r2SCAN run on double perovskite RhMgLa2O6(010) surface, terminated by 2 O, with La beneath finished: surface energy σ = 1.42 J m⁻²
r2SCAN with HSE06 band edges run on monoclinic lanthanum oxyorthosilicate, V_Si, in the growth that favours it most (remark: further charges may be stable) finished: defect formation energy of the -3 charge state for EF at the valence band edge = 11.01 eV, defect formation energy of the -4 charge state for EF at the valence band edge = 13.68 eV
r2SCAN run on Hf4CN3(110) surface (Pm-3m), terminated by a half layer of Hf2N2, with Hf2CN beneath finished: displacement of surface hafnium atoms away from the middle of the slab = -0.21 Å, displacement of surface nitrogen atoms away from the middle of the slab = -0.12 Å
r2SCAN+rVV10 run on Ba2NiZn intermetallic (R3m) finished: E_f = -0.09 eV per atom
r2SCAN run on CrB-type YSi (Cmcm), (001) surface, ending in YSi over YSi finished: displacement of surface yttrium atoms away from the middle of the slab = 0.04 Å, displacement of surface silicon atoms away from the middle of the slab = 0.05 Å
r2SCAN with HSE06 band edges run on erbium copper sulfide ErCuS2 (Pnma), Sm_Er, in the growth that favours it most finished: formation energy (EF = Eg/2) = 0.22 eV
r2SCAN+rVV10 run on iridium tetrafluoride (P21/c) finished: electron affinity EEA of the free-standing monolayer = 7.73 eV, net magnetic moment of the monolayer = 1 μB per formula unit, single-layer thickness (outermost atoms, center to center) = 3.27 Å, basal spacing of the crystal = 4.62 Å, shortest interlayer contact = 2.76 Å
r2SCAN+rVV10 run on C4H4O4Pb (P21/c) finished: exfoliation energy = 15.2 meV/Å², exfoliation energy = 17 meV/atom, ionisation energy I of the free-standing layer = 5.99 eV, electron affinity EEA of the free-standing monolayer = 2.16 eV
r2SCAN run on α-Al2O3 (R-3c), Cl on O's site next to Cl on O's site (remark: the host may rearrange around Cl_O(-1)) finished: complex binding energy for (Cl_O-Cl_O) (q = 0) formed from Cl_O (q = -1) + Cl_O (q = +1) (isolated defects minus complex) = 1.53 eV
r2SCAN with HSE06 band edges run on roquesite (copper indium sulfide), S_i finished: zero-phonon line for electron capture in charge state +1 = 0.86 eV, lattice reorganization energy λ (e⁻ capture, initial q = +1) = 0.46 eV, peak emission energy Eem for electron capture at charge +1 (if radiative) = 0.40 eV, 300 K emission peak width (FWHM) for capture of a CBM electron by the +1 charge state = 0.37 eV
HSE06 run on Ga0.75Al1.25O3 (R-3c), random alloy finished: theoretical Eg = 6.35 eV
r2SCAN with HSE06 band edges run on Ga2GeSe (I-42d), Ge_i finished: zero-phonon line for hole capture in charge state +1 = 0.62 eV, reorganization energy for hole capture by the q = +1 defect = 0.37 eV
r2SCAN run on yttrium iridium silicide YIrSi2 (Immm), (103) facet, YSi2-terminated, with 2 Si beneath finished: workfunction = 3.93 eV
HSE06 run on barium zinc niobate (P-3m1), Zn_Ba, site 2d at 1/3 2/3 0.34 finished: charge-state transition level (3+/2+) referenced to the VBM = 0.61 eV, charge-state transition level (3+/2+) under the CBM = 3.74 eV, charge-state transition level (2+/0) referenced to the VBM = 0.85 eV, charge-state transition level (2+/0) under the CBM = 3.50 eV
r2SCAN run on gadolinium zinc aluminum sulfide Gd3ZnAlS7 (P63), (10-10) facet, terminated by a half layer of Zn, with S beneath finished: displacement of surface zinc atoms away from the middle of the slab = -0.62 Å
r2SCAN run on α-copper nitrate, neutral V_N, site 2a at 0 0.78 0.47, N-rich finished: E_f (unrelaxed) = 7.09 eV, ΔM_net = 1 Bohr magnetons